Q: What does r2SCAN+rVV10 shifted to the HSE06 gap give for Ba3GeAs4 in Pnma?
A: The refractive index at 589 nm (along a) is 4.30, the refractive index at 589 nm (along b) is 2.69 and the refractive index at 589 nm (along c) is 3.25.

Task: estimate the r2SCAN+rVV10 shifted to the HSE06 gap result for KPbP in P63mc.
Answer: refractive index at 589 nm (across c) 4.19 and refractive index at 589 nm (along c) 2.93

Q: What does r2SCAN+rVV10 shifted to the HSE06 gap give for ZrY<sub>2</sub>K<sub>2</sub>S<sub>6</sub> in C2/m?
A: The refractive index at 589 nm (perpendicular to the ab plane) is 2.23, the refractive index at 589 nm (along a) is 2.44 and the refractive index at 589 nm (along b) is 2.45.

Q: What does r2SCAN+rVV10 shifted to the HSE06 gap give for Pu<sub>3</sub>BiK<sub>4</sub>S<sub>8</sub> in R-3m?
A: The refractive index at 589 nm (across c) is 2.49 and the refractive index at 589 nm (along c) is 2.17.

Task: estimate the r2SCAN+rVV10 shifted to the HSE06 gap result for Ba2HgSbP in P21/m.
Answer: refractive index at 589 nm (along b) 3.44, refractive index at 589 nm (at 53° from a) 3.60 and refractive index at 589 nm (at 36° from c) 3.69

Task: estimate the r2SCAN+rVV10 shifted to the HSE06 gap result for C<sub>26</sub>H<sub>32</sub>N<sub>2</sub>O<sub>13</sub> in C2.
Answer: refractive index at 589 nm (at 25° from a) 1.64, refractive index at 589 nm (along b) 1.66 and refractive index at 589 nm (at 52° from c) 1.72

Q: What does r2SCAN shifted to the HSE06 gap give for Np<sub>2</sub>ScBa<sub>3</sub>O<sub>9</sub> in Cm?
A: The refractive index at 589 nm (at 14° from a) is 2.07, the refractive index at 589 nm (along b) is 2.08 and the refractive index at 589 nm (at 15° from c) is 2.10.

Task: estimate the r2SCAN shifted to the HSE06 gap result for DyI<sub>3</sub>O<sub>9</sub> in P2<sub>1</sub>/c.
Answer: refractive index at 589 nm (along b) 2.00, refractive index at 589 nm (at 8° from c) 2.04 and refractive index at 589 nm (nearly perpendicular to the bc plane) 2.11